Calculated properties

| crystal | space group | case | theory | result |
|---|---|---|---|---|
| RuNb₂Si₂ | C2/m | neutral silicon vacancy, 30-atom supercell | DFT (PBEsol) | calculated energy separation between the highest filled and lowest empty states 0.000 eV |
| Cu2HgSnTe4 | I-42m | As substituting for Hg, 1 in 4 | hybrid DFT (HSE06) | calculated energy separation between the highest filled and lowest empty states 0.000 eV |
| PdSnSe4 | C2/m | As substituting for Se (next to 2 Pd and 1 Sn), 1 in 24 | HSE06+D3(BJ) | calculated energy separation between the highest filled and lowest empty states 0.000 eV |
| Gd₂SiO₅ | P2₁/c | substitutional neodymium on the gadolinium site (9-fold site), substituted fraction x = 1/8 | hybrid DFT (HSE06) | calculated energy separation between the highest filled and lowest empty states 5.813 eV; net spin magnetic moment per cell 52 Bohr magnetons; maximum atom-resolved spin moment 6.848 Bohr magnetons |
| Ag₂Te₂Se | P1̄ | neutral hydrogen interstitial, 30-atom supercell | TM | calculated energy separation between the highest filled and lowest empty states 0.000 eV |
| SnCaAs₂O₈ | C2/m | neutral arsenic vacancy, 48-atom supercell | DFT (r2SCAN) | calculated energy separation between the highest filled and lowest empty states 0.793 eV |
| In3AlAsSb3 | Amm2 | Si substituting for Al, 1 in 4 | DFT (PBEsol) | calculated energy separation between the highest filled and lowest empty states 0.000 eV |
| Ga4Al3P7 | I-4m2 | Si substituting for P (site 3 of 4), 14.3% Si | hybrid DFT (HSE06) | calculated energy separation between the highest filled and lowest empty states 0.000 eV |
| AlFe₂Mn | I4/mmm | substitutional gallium on the aluminum site, substituted fraction x = 1/8 | DFT (PBEsol) | calculated energy separation between the highest filled and lowest empty states 0.000 eV |
| stannite Cu2ZnSiTe4 | I-42m | Ga substituting for Cu, 1 in 8 | GAM | calculated energy separation between the highest filled and lowest empty states 0.000 eV |
| AlB₂N₃ | P6₃mc | substitutional zinc on the aluminum site, Zn doping level: 12.5% | DFT (r2SCAN) | calculated energy separation between the highest filled and lowest empty states 0.000 eV |
| In₆PAs₂Sb₃ | P3m1 | substitutional sulfur on the phosphorus site, substituted fraction x = 1/4 | DFT (PBEsol) | calculated energy separation between the highest filled and lowest empty states 0.000 eV |